Calculated properties

Q: What does HSE06 on r²SCAN+rVV10 geometries give for Al<sub>0.75</sub>Sc<sub>0.25</sub>N, layered hexagonal, buckling suppressed by constraint, La dopant on 8.33% of cation sites (in-plane cell vectors of the wurtzite phase's (0001) plane scaled by +2% biaxial strain, one special quasi-random Al<sub>32</sub>Sc<sub>12</sub>La<sub>4</sub>N<sub>48</sub> cell) (remark: not checked against measurements)?
A: The highest filled level relative to the wurtzite film's (aligned at the anions) is 0.75 eV and the lowest empty level relative to the wurtzite film's (aligned at the anions) is -0.39 eV.

Q: What does HSE06 on r²SCAN+rVV10 geometries give for Al<sub>0.67</sub>Sc<sub>0.33</sub>N, layered hexagonal, buckling suppressed by constraint, La dopant on 16.7% of cation sites (in-plane cell vectors of the wurtzite phase's (0001) plane scaled by 0% biaxial strain, one special quasi-random Al<sub>24</sub>Sc<sub>16</sub>La<sub>8</sub>N<sub>48</sub> cell) (remark: not checked against measurements)?
A: The highest filled level relative to the wurtzite film's (aligned at the anions) is 0.50 eV and the lowest empty level relative to the wurtzite film's (aligned at the anions) is -0.58 eV.

Q: What does HSE06 on r²SCAN+rVV10 geometries give for GaN, layered hexagonal, buckling suppressed by constraint, Sc dopant on 50% of cation sites (in-plane cell vectors of the wurtzite phase's (0001) plane scaled by +1% biaxial strain, one special quasi-random Ga<sub>24</sub>Sc<sub>24</sub>N<sub>48</sub> cell) (remark: not checked against measurements)?
A: The highest filled level relative to the wurtzite film's (aligned at the anions) is 0.74 eV and the lowest empty level relative to the wurtzite film's (aligned at the anions) is -0.41 eV.

Q: What does HSE06 on r²SCAN+rVV10 geometries give for AlN, layered hexagonal, buckling suppressed by constraint, Sc dopant on 16.7% of cation sites (in-plane cell vectors of the wurtzite phase's (0001) plane scaled by +1% biaxial strain, one special quasi-random Al<sub>40</sub>Sc<sub>8</sub>N<sub>48</sub> cell) (remark: not checked against measurements)?
A: The highest filled level relative to the wurtzite film's (aligned at the anions) is 1.38 eV and the lowest empty level relative to the wurtzite film's (aligned at the anions) is -0.37 eV.

Task: estimate the HSE06 on r²SCAN+rVV10 geometries result for Al<sub>0.75</sub>Sc<sub>0.25</sub>N, layered hexagonal, buckling suppressed by constraint, B dopant on 8.33% of cation sites (in-plane cell vectors of the wurtzite phase's (0001) plane scaled by -1% biaxial strain, one special quasi-random Al<sub>32</sub>Sc<sub>12</sub>B<sub>4</sub>N<sub>48</sub> cell) (remark: not checked against measurements).
Answer: highest filled level relative to the wurtzite film's (aligned at the anions) 0.18 eV and lowest empty level relative to the wurtzite film's (aligned at the anions) -0.21 eV

Task: estimate the HSE06 on r²SCAN+rVV10 geometries result for GaN, layered hexagonal, buckling suppressed by constraint, La dopant on 33.3% of cation sites (in-plane cell vectors of the wurtzite phase's (0001) plane scaled by +2% biaxial strain, one special quasi-random Ga<sub>32</sub>La<sub>16</sub>N<sub>48</sub> cell) (remark: not checked against measurements).
Answer: highest filled level relative to the wurtzite film's (aligned at the anions) 0.21 eV and lowest empty level relative to the wurtzite film's (aligned at the anions) 0.04 eV

Q: What does HSE06 on r²SCAN+rVV10 geometries give for GaN, layered hexagonal, buckling suppressed by constraint, B dopant on 16.7% of cation sites (in-plane cell vectors of the wurtzite phase's (0001) plane scaled by +2% biaxial strain, one special quasi-random Ga<sub>40</sub>B<sub>8</sub>N<sub>48</sub> cell) (remark: not checked against measurements)?
A: The highest filled level relative to the wurtzite film's (aligned at the anions) is 0.16 eV and the lowest empty level relative to the wurtzite film's (aligned at the anions) is -0.18 eV.

Q: What does HSE06 on r²SCAN+rVV10 geometries give for AlN, layered hexagonal, buckling suppressed by constraint, In dopant on 8.33% of cation sites (in-plane cell vectors of the wurtzite phase's (0001) plane scaled by -1% biaxial strain, one special quasi-random Al<sub>44</sub>In<sub>4</sub>N<sub>48</sub> cell) (remark: not checked against measurements)?
A: The highest filled level relative to the wurtzite film's (aligned at the anions) is 1.32 eV and the lowest empty level relative to the wurtzite film's (aligned at the anions) is 0.68 eV.

Q: What does HSE06 on r²SCAN+rVV10 geometries give for GaN, layered hexagonal, buckling suppressed by constraint, Y dopant on 33.3% of cation sites (in-plane cell vectors of the wurtzite phase's (0001) plane scaled by -3% biaxial strain, one special quasi-random Ga<sub>32</sub>Y<sub>16</sub>N<sub>48</sub> cell) (remark: not checked against measurements)?
A: The highest filled level relative to the wurtzite film's (aligned at the anions) is 0.35 eV and the lowest empty level relative to the wurtzite film's (aligned at the anions) is -0.43 eV.

Task: estimate the HSE06 on r²SCAN+rVV10 geometries result for layered hexagonal (held flat) AlN with B on 8.33% of the cation sites (clamped to the wurtzite phase's (0001) plane at +3% biaxial strain, one quasi-random Al44B4N48 cell) (remark: not checked against measurements).
Answer: highest filled level relative to the wurtzite film's (aligned at the anions) 0.96 eV and lowest empty level relative to the wurtzite film's (aligned at the anions) 0.41 eV

Task: estimate the HSE06 on r²SCAN+rVV10 geometries result for layered hexagonal (held flat) GaN with Gd on 16.7% of the cation sites (clamped to the wurtzite phase's (0001) plane at +1% biaxial strain, one quasi-random Ga40Gd8N48 cell) (remark: not checked against measurements; 4f levels left out).
Answer: highest filled level relative to the wurtzite film's (aligned at the anions) 0.41 eV and lowest empty level relative to the wurtzite film's (aligned at the anions) 0.10 eV

Task: estimate the HSE06 on r²SCAN+rVV10 geometries result for Al<sub>0.67</sub>Sc<sub>0.33</sub>N, layered hexagonal, buckling suppressed by constraint, Ga dopant on 16.7% of cation sites (in-plane cell vectors of the wurtzite phase's (0001) plane scaled by +1% biaxial strain, one special quasi-random Al<sub>24</sub>Sc<sub>16</sub>Ga<sub>8</sub>N<sub>48</sub> cell) (remark: not checked against measurements).
Answer: highest filled level relative to the wurtzite film's (aligned at the anions) 1.18 eV and lowest empty level relative to the wurtzite film's (aligned at the anions) -0.44 eV

Task: estimate the HSE06 on r²SCAN+rVV10 geometries result for layered hexagonal AlN alloyed with Mg and Ta (25% and 12.5% of the cation sublattice, respectively), flat layers imposed (in-plane cell vectors of the wurtzite phase's (0001) plane scaled by +2% biaxial strain, one special quasi-random Al<sub>30</sub>Mg<sub>12</sub>Ta<sub>6</sub>N<sub>48</sub> cell) (remark: not checked against measurements).
Answer: highest filled level relative to the wurtzite film's (aligned at the anions) 0.40 eV and lowest empty level relative to the wurtzite film's (aligned at the anions) -0.79 eV

Q: What does HSE06 on r²SCAN+rVV10 geometries give for AlN, layered hexagonal, buckling suppressed by constraint, Lu dopant on 8.33% of cation sites (in-plane cell vectors of the wurtzite phase's (0001) plane scaled by +1% biaxial strain, one special quasi-random Al<sub>44</sub>Lu<sub>4</sub>N<sub>48</sub> cell) (remark: not checked against measurements)?
A: The highest filled level relative to the wurtzite film's (aligned at the anions) is 1.39 eV and the lowest empty level relative to the wurtzite film's (aligned at the anions) is 0.39 eV.

Q: What does HSE06 on r²SCAN+rVV10 geometries give for GaN, layered hexagonal, buckling suppressed by constraint, Sc dopant on 41.7% of cation sites (in-plane cell vectors of the wurtzite phase's (0001) plane scaled by +3% biaxial strain, one special quasi-random Ga<sub>28</sub>Sc<sub>20</sub>N<sub>48</sub> cell) (remark: not checked against measurements)?
A: The highest filled level relative to the wurtzite film's (aligned at the anions) is 0.57 eV and the lowest empty level relative to the wurtzite film's (aligned at the anions) is 0.19 eV.

Task: estimate the HSE06 on r²SCAN+rVV10 geometries result for layered hexagonal AlN alloyed with Zn and Si (8.33% and 8.33% of the cation sublattice, respectively), flat layers imposed (in-plane cell vectors of the wurtzite phase's (0001) plane scaled by +1% biaxial strain, one special quasi-random Al<sub>40</sub>Zn<sub>4</sub>Si<sub>4</sub>N<sub>48</sub> cell) (remark: not checked against measurements).
Answer: highest filled level relative to the wurtzite film's (aligned at the anions) 0.84 eV and lowest empty level relative to the wurtzite film's (aligned at the anions) 0.76 eV